DFT results

CdS(11-20) slab in R3m, No. 160, 10.3 Å film; HSEsol (remark: doubtful: it includes the strain energy of another functional's geometry); specific surface energy 0.44 J m⁻²
WMoGeSi3 in Cmcm, (010) surface, 4.0 Å film; r²SCAN+D3(BJ)+SOC; specific surface energy 2.50 J m⁻²
SrAg2S2 in P-3m1, (0001) surface, 13.8 Å film; HSE06 hybrid DFT; specific surface energy 0.29 J m⁻²
LaPdMnGe2(100) slab in I-4m2, No. 119, 6.4 Å film; r2SCAN meta-GGA (remark: doubtful: it includes the strain energy of another functional's geometry); specific surface energy 1.48 J m⁻²
CoGaGe in F-43m, (110) surface, 11.8 Å film; DFT (PBEsol); specific surface energy 1.36 J m⁻²
Sc3Pd7 in C2/m, (100) surface, 7.0 Å film; HSE06 hybrid DFT (remark: doubtful: it includes the strain energy of another functional's geometry); specific surface energy 1.48 J m⁻²
α-OsP4(010) slab, 4.7 Å film; HSE06 hybrid DFT; specific surface energy 1.66 J m⁻²
Cu2InSe2S(010) slab in Cc, No. 9, 17.6 Å film; r²SCAN+SOC (remark: doubtful: it includes the strain energy of another functional's geometry); specific surface energy 0.53 J m⁻²
MgBeZnTe3(11-20) slab in P3m1, No. 156, 4.2 Å film; MACE-MPA-0 (machine-learned potential); specific surface energy 0.18 J m⁻²
IrIn3 in Cmcm, (010) surface, 9.6 Å film; r²SCAN+D3(BJ)-ATM; specific surface energy 1.03 J m⁻²
RhSn4(010) slab in Ccce, No. 68, 11.5 Å film; HSE06 hybrid DFT (remark: doubtful: it includes the strain energy of another functional's geometry); specific surface energy 0.62 J m⁻²
K5H3F2(100) slab in C2/m, No. 12, 11.1 Å film; PBEsol+D3; specific surface energy 0.56 J m⁻²
BaIr4In6(001) slab in I-42m, No. 121, 9.9 Å film; optB88-vdW (remark: doubtful: it includes the strain energy of another functional's geometry); specific surface energy 1.38 J m⁻²
Na2HgSe2(110) slab in I4/mmm, No. 139, 9.0 Å film; DFT-LDA (remark: doubtful: it includes the strain energy of another functional's geometry); specific surface energy 0.21 J m⁻²
Ni3Au2CuSn6(10-10) slab in P-3m1, No. 164, 7.0 Å film; DFT-LDA (remark: doubtful: it includes the strain energy of another functional's geometry); specific surface energy 1.30 J m⁻²
Mg3HfNi4(110) slab in P4/mmm, No. 123, 6.5 Å film; HISS (remark: doubtful: it includes the strain energy of another functional's geometry); specific surface energy 1.41 J m⁻²
Mg2Si in Pnma, (010) surface, 6.3 Å film; HSE06 hybrid DFT (remark: doubtful: it includes the strain energy of another functional's geometry); specific surface energy 1.01 J m⁻²
Cd2Zn3S4Se(100) slab in Imm2, No. 44, 5.9 Å film; HISS (remark: doubtful: it includes the strain energy of another functional's geometry); specific surface energy 0.49 J m⁻²
ScZrRuGa(110) slab in P4mm, No. 99, 9.2 Å film; DFT (PBEsol); specific surface energy 1.81 J m⁻²
La4InTe3(100) slab in I4/mmm, No. 139, 6.4 Å film; BLYP (remark: doubtful: it includes the strain energy of another functional's geometry); specific surface energy 0.34 J m⁻²
SrScCuTe3(010) slab in P21/m, No. 11, 8.4 Å film; optB88-vdW (remark: doubtful: it includes the strain energy of another functional's geometry); specific surface energy 0.67 J m⁻²
Rb2TiCl4Br2 in I4/mmm, (101) surface, 11.7 Å film; HSE06 hybrid DFT; specific surface energy 0.05 J m⁻²
MgTe2 in Pnnm, (010) surface, 17.6 Å film; PET-OMAD-S (machine-learned potential); specific surface energy 0.32 J m⁻²
Ge3SiC(010) slab in Cm, No. 8, 5.5 Å film; HSE06 hybrid DFT (remark: doubtful: it includes the strain energy of another functional's geometry); specific surface energy 0.93 J m⁻²